DFT results

Q: What does GGA-PBEsol give for InSc5GaN7 [Cm]?
A: The average distance from the In site to its 6 nearest neighbors is 2.294 Å.

Task: estimate the GGA-PBEsol result for In2AlN3 [C2/c].
Answer: average distance from the In site to its 6 nearest neighbors 2.293 Å